| crystal | symmetry | case | method | computed lowest direct bandgap [eV] | measured |
|---|---|---|---|---|---|
| Ge$_{5}$S$_{3}$Se$_{5}$Sn$_{3}$ | Pm, #6 | atomically thin sheet, layer count 1 | HSE06@PBE | 1.480 | - |
| GeSi | R$\bar{3}$m, #166 | (0001) surface plane, 12.8 Å slab, dangling bonds saturated with H | WC | 1.151 | - |
| cuprite (red copper oxide) | - | - | HSEsol | 2.102 | band gap = 2.17 eV (300 K, direct) |
| AsN (arsenic mononitride) | Cmc2$_{1}$, #36 | atomically thin sheet, 2 monolayers | HSE06@PBE | 2.653 | - |